Sn2InNa (P212121) was studied in HSE, where its theoretical band gap equals 0.50 eV.
Cu3Co3Te2O12 (R-3) was studied in r2SCAN+U, where its bulk modulus equals 163 GPa.
FeTa2B2 (P4/mbm) was studied in r²SCAN, where its volume equals 11.2 Å³ per atom.
ZnMg2S3 (Cc) was studied in r2SCAN+rVV10, where its bulk modulus equals 67 GPa.